Computed values

rev-vdW-DF2 predicts that the reaction Al(CH₃)₃* + ZrCl₄* → Al(CH₃)₃Cl* + ZrCl₃* on Al-terminated D023-ZrAl₃(110) has a dTS(Zr-Cl), breaking bond of 4.41 Å, a d(Al–Cl) at the transition state for the incipient bond of 2.51 Å, a TS imaginary mode frequency with a frozen slab (absolute value) of 26 1/cm, a net Bader charge of the adsorbate at the transition state of -1.43 e and a ZPE(TS) − ZPE(reactant state) of 0.00 eV.